{"compound": "PbZrBa2O6", "space_group": "Fm-3m, No. 225", "system": "uniaxial strain ∥ [111]: -0.5%", "method": "vdW-DF-C09", "volume [Å^3/atom]": 15.3}
{"compound": "Pd3Co2MnTi3Zr3", "space_group": "Cmm2, No. 35", "method": "DFT-r2SCAN", "E_form [eV/atom]": -0.40}
{"compound": "CdSbP", "space_group": "C2, No. 5", "method": "DFT-PBEsol", "remark": "doubtful: the gap is so narrow that the bands may be inverted", "harmonic average of the effective mass of holes over crystal directions [m_e]": 0.177}
{"compound": "MnCs2F5", "space_group": "P4/mmm, No. 123", "observed": "a = 6.42, c = 4.229 Å (298 K, X-ray diffraction)", "method": "DFT-HSE06", "a-axis lattice constant [Å]": 6.474, "c-axis length [Å]": 4.269, "density [g/cm3]": 3.858, "⟨dNN⟩ [Å]": 2.218}
{"compound": "ZnPtAl5", "space_group": "P4/mmm", "system": "on the lattice of MgPtAl5", "method": "DFT-HSE06", "calculated bandgap energy [eV]": 0.00}
{"compound": "Ti3HfS8", "space_group": "R-3m, No. 166", "method": "PET-OMAD-S (machine-learned potential)", "Debye characteristic temperature from elastic data [K]": 330.1}
{"compound": "Cr2FeS4", "space_group": "C2/m, No. 12", "method": "r2SCAN-L", "DOS within ~0.2 eV of EF [states/eV per atom]": 0.730}
{"compound": "PbNaSeCl", "space_group": "R3m, No. 160", "method": "DFT-PBEsol", "lowest Γ-point phonon frequency excluding acoustic modes (imaginary reported as negative) [cm-1]": 73.65, "mean clamped-ion dielectric constant": 5.840, "Tr(κL)/3 at 300 K [W/(m·K)]": 0.962, "κph(300 K) perpendicular to the c axis [W/(m·K)]": 1.090, "κL,c(300 K) [W/(m·K)]": 0.706, "mean phonon thermal conductivity κph at 300 K, excluding phonon-isotope scattering [W/(m·K)]": 0.964}